Computed values

At the r²SCAN level, the (010) surface plane of yttrium tungsten nitride Y<sub>2</sub>WN<sub>4</sub> [#62] shows a surface energy of 1.3 J/m2. At the a learned potential, on a structure that the potential relaxed and DFT didn't level, trigonal LuCuZr₂N₄ [P3̄m1, No. 164] shows a volume by a learned potential, on a structure that it relaxed and DFT didn't of 13.15 Å³ per atom, a formation energy by a learned potential, on a structure that it relaxed and DFT didn't of -1.480 eV per atom and an energy above rivals by a learned potential, on a structure that it relaxed and DFT didn't of 39 meV per atom. At the r²SCAN level, Li11Ti5O16 [P-1] shows a volume of 9 Å³/atom. According to r2SCAN+U, the zinc iron titanium oxide Zn<sub>11</sub>Fe<sub>6</sub>Ti<sub>6</sub>O<sub>32</sub> [#12] has a net magnetic moment of 0.0 μB/atom. At the HSE06 with spin-orbit coupling where it matters, averaged at 300 K, over all directions level, the indium aluminum phosphide InAlP<sub>2</sub> [#122] shows a mean hole mass in HSE06 of 0.66 mₑ. According to r2SCAN+rVV10, CdHg<sub>8</sub>PbRb<sub>4</sub>S<sub>16</sub>Tl<sub>2</sub> [#22] has a density of 5.89 g/cm³ and an energy above competing phases of 43 meV/atom. According to r2SCANh, HfAl4C4 [P-3m1] has a volume of 12 Å³/atom. According to r2SCAN+rVV10, Cu<sub>3</sub>ISe<sub>48</sub>Ti<sub>24</sub>Zn [#6] has a formation energy of -1.2 eV/atom. At the r²SCAN level, Ba<sub>3</sub>LiO<sub>6</sub>Sb [#167] shows a density of 5.96 g/cm³, an energy above competing phases of -61 meV/atom and a cohesive energy of 5.00 eV/atom. At the r²SCAN level, Ag20Bi3RhF32 [I-42m] shows a bulk modulus of 83 GPa. According to r²SCAN, Cu as a dilute alloying solute in intermetallic Fe<sub>3</sub>Co<sub>4</sub>Zn [#166] has a heat of solution of Cu of 0.24 eV, a heat of solution of Cu at saturation of 0.39 eV, a change of volume by one atom of Cu of 2.2 Å³ and an excess of the heat at saturation over that from the element of 0.15 eV. At the r²SCAN level, intermetallic V<sub>2</sub>WCr [#225] shows a shear modulus of 91 GPa and a Young's modulus of 231 GPa. According to r²SCAN, AgNaO<sub>16</sub>P<sub>6</sub> [#1] has an electronic permittivity by r2SCAN of 2.58. At the r²SCAN level, BaLu2Te4 [Pnma] shows a formation energy of -1.8 eV/atom. According to r2SCAN+rVV10, the (0001) surface of V6WSe10S4 [R3] has a surface energy of 0.2 J/m2. At the r²SCAN level, CoLa<sub>3</sub>O<sub>12</sub>SrTi<sub>3</sub> [#1] shows a net magnetic moment of 0.0 μB/atom. According to r²SCAN, BCd<sub>2</sub>InO<sub>5</sub> [#55] has a volume of 12 Å³/atom. At the r2SCANh level, the copper aluminum tin arsenide CuAl<sub>2</sub>Sn<sub>2</sub>As<sub>5</sub> [#5] shows a theoretical least direct gap of 1.04 eV, a theoretical band gap with spin-orbit coupling of 0.99 eV, a density of 5.00 g/cm³ and an energy above competing phases of 13 meV/atom. According to HSE06, As<sub>2</sub>P<sub>2</sub>S<sub>7</sub> [#14] has a theoretical band gap of 3.3 eV. At the BEEF-vdW against the same mixture relaxed again level, Sr2Bi [I4/mmm] (compare: mixture) shows an energy in BEEF-vdW above the mixture of its competing phases of 17 meV per atom. According to HSE06, Ge<sub>6</sub>SiSn [#111] has a theoretical least direct gap of 0.44 eV and a theoretical band gap with spin-orbit coupling of 0.34 eV. According to r²SCAN, the (0001) surface plane of scandium zirconium nitride Sc<sub>2</sub>Zr<sub>7</sub>N<sub>10</sub> [#166] has a surface energy of 0.4 J/m2. At the r²SCAN level, Na4CaCr3O12 [Ia-3] shows a net magnetic moment of 0.0 μB/atom. According to r²SCAN, CsS<sub>2</sub>Se<sub>3</sub>Ta<sub>3</sub>Te [#38] has a density of 6.35 g/cm³, an energy above competing phases of -2 meV/atom, a cohesive energy of 5.15 eV/atom and a states at Fermi level of 0.48 per eV per atom. According to r²SCAN, the cobalt hafnium nitride CoHf<sub>29</sub>N<sub>40</sub> [#12] has a bulk modulus of 204 GPa. At the r²SCAN level, the titanium mercury nitride Ti<sub>10</sub>Hg<sub>7</sub>N<sub>6</sub> [#10] shows a theoretical band gap of 0.0 eV. According to RPBE, the (001) surface of Bi2CoIrSe2 [P212121] has an adsorption energy of H by RPBE of 0.00 eV. According to HSE06, Br<sub>2</sub>F<sub>6</sub>SiZr [#113] has a theoretical least direct gap of 3.41 eV. According to r2SCAN+rVV10, the potassium magnesium chloride K<sub>3</sub>Mg<sub>2</sub>Cl<sub>7</sub> [#139] has a net magnetic moment of 0.0 μB/atom. At the r²SCAN level, Al<sub>2</sub>Bi<sub>2</sub>KRu<sub>6</sub>Ti<sub>6</sub> [#25] shows a net magnetic moment of 0.0 μB/atom. At the r²SCAN level, S<sub>2</sub>Sc<sub>5</sub>Se<sub>6</sub> [#4] shows a shear modulus of 25 GPa and a Young's modulus of 64 GPa. According to r²SCAN, the actinium nitride AcN<sub>2</sub> [#152] has a bulk modulus of 105 GPa.